{"compound": "B2 lead selenide", "system": "under 2 GPa pressure", "method": "hybrid DFT (HSE06)", "Fermi velocity averaged over the Fermi surface [10⁵ m/s]": 5.760}